- (110)-oriented LiNbFeSn surface (F$\bar{4}$3m, No. 216), 4.3 Å thin film: PBEsol work function 3.6 eV
- (0001)-oriented Hf$_2$CuZn$_6$ surface (P$\bar{3}$m1, No. 164), 11.1 Å thin film: HSE06 work function 4.4 eV
- HfZrTaS6, Br substituting for S (next to 1 Hf and 2 Zr) in a sheet, 1 in 18: r2SCAN+rVV10 (remark: doubtful: the cells may differ in a second way, such as a distortion that only some of them made, so their differences needn't come from the stated change) work function 5.1 eV
- Y$_3$Pt$_2$AuZn$_3$, film, in (10$\bar{1}$0) orientation,, thickness ≈ 13 Å, La substituted for the outermost Y: rVV10 work function 3.1 eV
- BaSrPdAl (R3m), (11-20) surface, 4.4 Å film: HSE06 work function 2.5 eV
- (110)-oriented HfIrCoIn surface (F$\bar{4}$3m, No. 216), 9.0 Å thin film: LDA work function 4.5 eV
- MgLaPd2 (R-3m), (10-10) surface, 7.8 Å film: r2SCAN work function 3.1 eV
- (111)-oriented Ir$_3$Rh surface (Pm$\bar{3}$m, No. 221), 8.8 Å thin film: LDA work function 5.7 eV
- (11$\bar{2}$0)-oriented CoPt$_3$ surface (R$\bar{3}$m, No. 166), 5.4 Å thin film: r2SCAN work function 5.2 eV
- (101)-oriented LaRhAsF surface (P4/nmm, No. 129), 10.9 Å thin film: HSE06 work function 2.7 eV
- (001)-oriented Ti$_2$MoGe$_2$Si$_4$ surface (C222, No. 21), 6.5 Å thin film: HSE06 work function 3.8 eV
- MnCo2Se6 (C2/m), sheet, 1 layer: LDA work function 5.3 eV